{"formula": "Hf4CN3", "sg": "R-3m", "xc": "SevenNet-0 (machine-learned potential)", "volume [Å³ per atom]": 11.9}
{"formula": "Gd2MnCoPb2 intermetallic", "sg": "P-4m2", "xc": "PBEsol", "volume [Å³ per atom]": 22.6}
{"formula": "Li2BiNbO6 (lithium bismuth niobium oxide)", "sg": "R-3", "case": "cell parameters taken from Li2TaNbO6", "xc": "PBE", "calculated band gap [eV]": 1.88}
{"formula": "W2MoO9", "sg": "Cmmm", "case": "+3.6% biaxial strain in the (001) plane, other dimensions held", "xc": "PBE", "remark": "doubtful: the gap is so narrow that the bands may be inverted", "electron effective mass [electron masses]": 0.24}